First-principles data

According to r2SCAN, substitutional W on the Pd site in amorphous Pd₈₀Si₂₀ (mean across local environments, one per site) (remark: this method missed its lab check; a learned potential made the glass; only 2 sites gave a value; sites were chosen for an easy hop of the host's atom) has a ΔQ relative to Pd self-diffusion (ΔEm − Eb, vacancy mechanism, Eb > 0 for attraction) of 0.43 eV. According to RPBE on r²SCAN geometries, Tl on Pd's site in amorphous Pd78Cu6Si16 (mean over sites) (remark: the same calculation in r2SCAN missed its lab check; a learned potential made the glass; only 2 sites gave a value; sites were chosen for an easy hop of the host's atom) has a ΔQ relative to Pd self-diffusion (ΔEm − Eb, vacancy mechanism, Eb > 0 for attraction) of -0.31 eV.